| compound | functional | remark | interfacial dipole [eV] |
|---|---|---|---|
| BaCO$_{3}$(100) (Pnma) deposited on InSb(111)A (F-43m) | r2SCAN+rVV10 | - | -0.63 |
| C2/m Ni3Sn4(001) on Fd-3m ZnGa2O4(100) | r2SCAN+rVV10 | - | -1.04 |
| NiAl(110) (Pm-3m) deposited on SiO$_{2}$(100) (I-42d) | r2SCAN+rVV10 | - | -0.10 |
| MgAl$_{2}$Se$_{4}$/Bi$_{2}$Se$_{3}$ heterobilayer | r2SCAN+rVV10 | unreliable, as it has next to no gap | -0.104 |
| TeO$_{2}$/BiOI heterobilayer | r2SCAN+rVV10 | - | 0.006 |
| TaN(11-20) (P-62m) deposited on ScNiBi(100) (F-43m) | r2SCAN+rVV10 | - | 1.23 |
| Al(111) (Fm-3m) deposited on Si(111) (Fd-3m) | r2SCAN+rVV10 | - | -0.43 |
| HgI$_{2}$/In2Se3-tet heterobilayer | r2SCAN+rVV10 | - | 0.004 |